compound  space group  functional  result
Rh8 Sr1 Y3  R3m  r²SCAN  avg. Bader charge (Sr) 1.23 e; avg. Bader charge (Y) 1.68 e; avg. Bader charge (Rh) -0.78 e
Bi1 La5 Rh2  I4/mcm  r²SCAN  avg. Bader charge (La) 1.11 e; avg. Bader charge (Rh) -1.90 e; avg. Bader charge (Bi) -1.73 e
K2Np2O7  Imma  r²SCAN+U  avg. Bader charge (K) 0.88 e; avg. Bader charge (Np) 2.87 e; avg. Bader charge (O) -1.07 e
Ni1 Sn1 Te1  Pmn2$_1$  r²SCAN  avg. Bader charge (Ni) -0.24 e; avg. Bader charge (Sn) 0.49 e; avg. Bader charge (Te) -0.25 e